Within r²SCAN, BiInO3 (Pnma) is found to have a density of 8.50 g/cm^3, a ΔE vs. competing phases of 51 meV/atom and a cohesive energy of the solid of 4.16 eV atom⁻¹.
Ge<sub>7</sub>V<sub>3</sub>O<sub>20</sub> (Cmmm) was studied in r2SCAN+U, where its maximum on-site magnetic moment equals 0.82 μB, its magnetization equals 0.00 T and its energy gain of the FM state over the most stable alternative spin configuration equals -8 meV per magnetic atom.
KBaVO<sub>4</sub> (Pnma) was studied in r²SCAN, where its theoretical energy band gap equals 4.4 eV.
Hf<sub>6</sub>Zr<sub>7</sub>AsN<sub>12</sub> (P-6m2) (rich: N) was studied in r²SCAN, where its surface energy γ of the lowest-energy face in its most stable termination at the nitrogen-rich limit equals 0.97 J m⁻² and its Φ (lowest-energy face, lowest-energy termination, N-rich limit) equals 5.29 eV.
Within r²SCAN, Li<sub>5</sub>ScF<sub>8</sub> (P4<sub>3</sub>32) is found to have a volume of 10 Å³/atom.
Ni<sub>10</sub>Zn<sub>8</sub>GeAs<sub>2</sub> (P-3m1) was studied in r²SCAN, where its elastic shear modulus equals 20 GPa and its elastic modulus equals 56 GPa.
Within DD-RSH-CAM with spin-orbit coupling, Cs2CaMgCl6 (Fm-3m) is found to have a theoretical energy band gap of 8.8 eV.
Zn2SeS (Pna21) was studied in HSE, where its theoretical energy band gap equals 2.9 eV.